Simulation summary

| compound | space group | case | method | density of states within about 0.2 eV of the Fermi energy [states/eV per atom] |
|---|---|---|---|---|
| ZnRu4V3(11-20) slab | R-3m, no. 166 | film 4.2 angstroms in thickness | HISS | 0.484 |
| AlTa4Si(100) slab | I422, no. 97 | film 12.4 angstroms in thickness | DFT (PBEsol) | 0.755 |
| Zn2Au2Ni(001) slab | C2/m, no. 12 | film 5.3 angstroms in thickness | DFT (PBEsol) | 0.456 |
| Cu2BaP4(010) slab | Fddd, no. 70 | film 12.6 angstroms in thickness | HSE12s | 0.054 |